## activated complex through which MoHCl₃ and SiH₄ exchange ligands in the gas phase to form MoH₂Cl₂ and SiH₃Cl, along the triplet reaction coordinate
ωB97X-D3(BJ) results
Mo-Cl distance (breaking bond): 2.39 Å
Mo-Cl Mayer bond order (breaking bond): 0.65
Si-H distance (breaking bond): 1.74 Å
Si-H Mayer bond order (breaking bond): 0.37
Mo-H distance (forming bond): 1.74 Å
Mo-H Mayer bond order (forming bond): 0.52

## reactant complex of the gas-phase protolysis MoCp2Cl2 + HCOOH → Mo(HCOO)Cp2Cl + HCl, multiplicity = 1
ωB97X-D3(BJ) results
Mo-Cl distance (bond that the reaction breaks): 2.46 Å
Mo-Cl Mayer bond order (bond that the reaction breaks): 0.82
H-O distance (bond that the reaction breaks): 1.00 Å
H-O Mayer bond order (bond that the reaction breaks): 0.86
Mo-O distance (bond that the reaction forms): 4.04 Å
Mo-O Mayer bond order (bond that the reaction forms): 0.00

## the gas-phase protolysis MoCl5 + PH3 → Mo(PH2)Cl4 + HCl
ωB97X-D3(BJ) results
Mo-Cl distance (reacting bond in the first reactant): 2.28 Å
Mo-Cl Mayer bond order (reacting bond in the first reactant): 1.13
Hirshfeld charge on the Mo in the first reactant: 0.65 e
H-P distance (reacting bond in the second reactant): 1.42 Å
H-P Mayer bond order (reacting bond in the second reactant): 0.98

## gas-phase protolytic ligand exchange between MoCl₅ and CH₃C(O)OH forming Mo(CH₃C(O)O)Cl₄ and HCl
ωB97X-D3(BJ) results
Mo-Cl distance (reacting bond in the first reactant): 2.28 Å
Mo-Cl Mayer bond order (reacting bond in the first reactant): 1.13
Hirshfeld charge on the Mo in the first reactant: 0.65 e
H-O distance (reacting bond in the second reactant): 0.97 Å
H-O Mayer bond order (reacting bond in the second reactant): 0.95

## the reactant complex of the gas-phase protolysis MoCl2F3 + HF → MoClF4 + HCl, doublet
ωB97X-D3(BJ) results
Mo-Cl distance (bond that the reaction breaks): 2.32 Å
Mo-Cl Mayer bond order (bond that the reaction breaks): 1.03
H-F distance (bond that the reaction breaks): 0.94 Å
H-F Mayer bond order (bond that the reaction breaks): 0.90
Mo-F distance (bond that the reaction forms): 2.40 Å
Mo-F Mayer bond order (bond that the reaction forms): 0.22

## transition state of the gas-phase ligand exchange Mo((CH3)3CN)2Cl2 + AlH3 → MoH((CH3)3CN)2Cl + AlH2Cl, spin multiplicity 1, reaction step 2/2
ωB97X-D3(BJ) results
Mo-Cl distance (bond that the reaction breaks): 2.64 Å
Mo-Cl Mayer bond order (bond that the reaction breaks): 0.48
Al-H distance (bond that the reaction breaks): 2.00 Å
Al-H Mayer bond order (bond that the reaction breaks): 0.23
Mo-H distance (bond that the reaction forms): 1.72 Å
Mo-H Mayer bond order (bond that the reaction forms): 0.69

## gas-phase TS for protolytic formation of Mo(CH₃CH₂O)Cl₃ from MoCl₄ and CH₃CH₂OH with release of HCl, along the triplet reaction coordinate
ωB97X-D3(BJ) results
Mo-Cl distance (breaking bond): 2.60 Å
Mo-Cl Mayer bond order (breaking bond): 0.51
H-O distance (breaking bond): 1.32 Å
H-O Mayer bond order (breaking bond): 0.28
Mo-O distance (forming bond): 1.93 Å
Mo-O Mayer bond order (forming bond): 0.76